Computed values

Ir(111) with one fcc-bound O atom per four top-layer Ir atoms (2×2 periodicity), surface Ir atom (bonded to 9 Ir, and to C of the adsorbate; 1.1 Å below the adsorbate-free surface's top heavy atom) beside intact adsorbed Ru(EtCp)2, adsorbate coverage of 0.98 per nm² | PBEsol ΔSCF on r2SCAN+rVV10 geometries (remark: its lab check passed, but had no case like this; partly dissociated, with a bond stretched by over 18%) | core-level Ir 4f7/2 binding energy (from the Fermi level, calibrated to one measured line): 60.49 eV | core-level Ir 4f7/2 binding-energy shift (relative to the substrate's own line): -0.32 eV